hydroxylated monoclinic HfO2(-111), with 2.3 terminal OH and 2.3 bridging OH per nm², tetrakis(ethylmethylamido)hafnium adsorbed, 1.31 nm² cell by ωB97M-V//r2SCAN+rVV10 (remark: not checked against measurements) → molecular adsorption energy (negative if bound) -2.77 eV